Calculated properties

Calculations on a Mg atom (in C16H36MgN4; bonded to 2 N, and to 2 O of the surface) of reacted bis(N,N'-diisopropylacetamidinato)magnesium (turned into C16H36MgN4 (with H2 from the slab, on O)) on α-cristobalite SiO2(101) with 4.9 single silanols per nm² (coverage 0.61 per nm²) with r2SCAN+rVV10 (remark: other products may be lower) yield a shortest Mg-N bond distance of 2.15 Å, a longest Mg–N bond length of 2.16 Å, a smallest r(Mg–O) to a substrate atom of 1.91 Å, a longest Mg–O(surf) bond length of 1.93 Å and a vertical position with respect to the top non-H surface atom prior to adsorption of 0.9 Å.